ordered PtGe0.5Si0.5 (Pm, No. 6), pressurized to 4 GPa
functional: PBEsol
longest distance from Pt to its first shell of neighbours: 3.033 Å
change in volume: -2.096 %

Pt6Si5 (P21/m, No. 11), ε_[010] = -3%, uniaxial
functional: r2SCAN
longest distance from Pt to its first shell of neighbours: 3.017 Å
mean transverse strain: 1.027 %

PtNiGe2 (Pmn21), -1% uniaxial strain along [010]
functional: PBEsol
longest distance from Pt to its first shell of neighbours: 2.894 Å
mean transverse strain: 0.406 %

CoPt3Ge4 (Pm, No. 6), ε_biax = -0.8% in the (010) plane
functional: PBE
longest distance from Pt to its first shell of neighbours: 3.015 Å
strain normal to the (010) plane: 0.983 %